DFT results

With r²SCAN+rVV10, we obtain for the (100) surface plane of HfGeTe3 (Pnma, orthorhombic) a surface energy of 0.25 J/m2. Calculations on ordered MgSn0.5Ge0.5N2 (Pmn21, orthorhombic) with HSE06 yield a lattice thermal conductivity in its best direction at 300 K by the Boltzmann equation in HSE06 of 61.08 W/(m K). With r²SCAN, for the best-conducting or the mean polarisation, we obtain for niobium monoxide (Pm-3m, cubic) (remark: above a zero of ε1 at 1.41 eV that is too damped to count) an energy of the lowest plasmon for the best-conducting or the mean polarisation of 6.78 eV. Calculations on the (21-31) surface of Bi6ZrO12 (R-3) with r²SCAN+rVV10 yield a surface energy of 0.47 J/m2. Calculations on ordered Ge0.125Si0.875O2 (Immm, orthorhombic) with r2SCAN yield a density of 4.56 g/cm³, an energy above competing phases of 136 meV/atom and a cohesive energy of 6.15 eV/atom. With r2SCAN, we obtain for YCo9Si2 (I41/amd) an energy of formation of -0.22 eV/atom. Calculations on ZrMoSi (Pnma, orthorhombic) with r2SCAN yield a ratio of the second-greatest to the greatest of the three principal plasma energies of 0.90, a share of sunlight that a flat surface absorbs of 44 %, a transmittance of daylight through a film 200 nm thick of 0.00 %, a plasmonic quality −ε1/ε2 at 555 nm of 0.00, a reflectance at 555 nm of 54 % and a contrast of the reflectance between polarisations at 555 nm of 2 points. Calculations on Sc5GaS4 (I4/m, tetragonal) with r²SCAN, from the Fermi surface yield a mean plasma frequency of 3.81 eV. Calculations on Cd3BeTe4 (P-43m) with r²SCAN+rVV10 yield a shear modulus of 18 GPa and a Young's modulus of 47 GPa. With r²SCAN's bands fitted to HSE06's (with spin-orbit coupling), we obtain for scandium oxide (R-3c, rhombohedral) a band gap of the bands used, in HSE06 with spin-orbit coupling of 6.03 eV. Calculations on monoclinic erbium oxyhydroxide with r²SCAN+rVV10 (remark: 4f moments left out) yield a net moment of 0.00 μB/atom. Calculations on BaIrGa6 (P4/mmm, tetragonal) with r2SCAN yield a shear modulus of 37 GPa and a Young's modulus of 96 GPa. With r2SCAN, we obtain for coesite (silica) (C2/c, monoclinic) a lattice thermal conductivity in its best direction at 300 K by the Boltzmann equation in r2SCAN of 11.65 W/(m K) and a rise in the lattice thermal conductivity in r2SCAN at 300 K with one isotope of each element of 0.27 %. With HSE06, we obtain for lithium hexafluoroferrate (R-3, rhombohedral) a calculated least direct gap of 5.20 eV. Calculations on Ge3Si13 (P1) with r2SCAN yield a density of 2.94 g/cm³, an energy above competing phases of 5 meV/atom and a cohesive energy of 4.52 eV/atom. Calculations on InGeS3 (R-3, rhombohedral) with r²SCAN+rVV10 yield a volume of 22.3 Å³/atom.